DFT results

KNa2P (Fm-3m) by LAK -> hole eff. mass (directional harmonic avg.) 0.470 mₑ
TaWS2Se2 (R3m, No. 160), As dopant on a S site (As_S) (next to 3 W), dopant: As, 25% by r2SCAN+rVV10 -> density of states N(E) averaged over approximately EF ± 0.4 eV 0.524 states/eV per atom